## Tl2Ru2O7 (Fd-3m)
DFT-r2SCAN results
bulk modulus B$_0$: 174 GPa

## CoLaO$_6$Te (#182)
DFT-r2SCAN results
bulk modulus B$_0$: 155 GPa

## FeNiB$_2$ (iron nickel boride) (#109)
DFT-r2SCAN results
bulk modulus B$_0$: 244 GPa

## YZrB$_4$ (yttrium zirconium boride) (#191)
DFT-r2SCAN results
bulk modulus B$_0$: 202 GPa

## In$_4$STe$_2$ (#166)
r2SCAN+rVV10 results
bulk modulus B$_0$: 44 GPa

## Pa$_2$Ir$_2$Sn intermetallic (#127)
DFT-r2SCAN results
bulk modulus B$_0$: 170 GPa

## KVCl$_6$ (potassium vanadium chloride) (#148)
r2SCAN+rVV10 results
bulk modulus B$_0$: 19 GPa

## GdH$_2$O$_2$Y (#26)
DFT-r2SCAN results
bulk modulus B$_0$: 121 GPa

## Ba4Ca2LaAgHf8O24 (Pm)
DFT-r2SCAN results
bulk modulus B$_0$: 163 GPa

## InNb$_6$N$_3$ (indium niobium nitride) (#194)
DFT-r2SCAN results
bulk modulus B$_0$: 207 GPa

## Ga$_3$O$_4$ (gallium oxide) (#10)
DFT-r2SCAN results
bulk modulus B$_0$: 88 GPa

## AgGe$_2$O$_{12}$Sc$_2$Sr$_2$V (#15)
DFT-r2SCAN results
bulk modulus B$_0$: 105 GPa

## Sr3CaO4 (Pm-3m)
DFT-r2SCAN results
bulk modulus B$_0$: 98 GPa

## TlV3O9 (C2/m)
r2SCAN+rVV10 results
bulk modulus B$_0$: 96 GPa

## MnPtO$_4$ (manganese platinum oxide) (#10)
r2SCAN+U results
bulk modulus B$_0$: 207 GPa

## Al$_2$O$_7$Si$_2$ (#12)
DFT-r2SCAN results
bulk modulus B$_0$: 195 GPa

## tetragonal HfO$_2$
DFT-r2SCAN results
bulk modulus B$_0$: 201 GPa
lab value: HfO2 (PbCl2 type, Pnma): bulk modulus 340 GPa

## BaGeLi$_2$S$_4$ (#121)
DFT-r2SCAN results
bulk modulus B$_0$: 43 GPa

## Au$_3$Sn$_5$P$_6$ (gold tin phosphide) (#217)
r2SCAN+rVV10 results
bulk modulus B$_0$: 73 GPa

## CaGa2Si2As2 (R-3m)
DFT-r2SCAN results
bulk modulus B$_0$: 71 GPa

## P$_4$Se$_3$ (#62)
r2SCAN+rVV10 results
bulk modulus B$_0$: 9 GPa

## HfZnGa2 (I4/mmm)
DFT-PBEsol results
bulk modulus B$_0$: 113 GPa

## LaRu$_2$RhB$_2$ (lanthanum ruthenium rhodium boride) (#51)
DFT-r2SCAN results
bulk modulus B$_0$: 218 GPa

## CdGa$_2$SnP$_4$ (cadmium gallium tin phosphide) (#111)
DFT-r2SCAN results
bulk modulus B$_0$: 75 GPa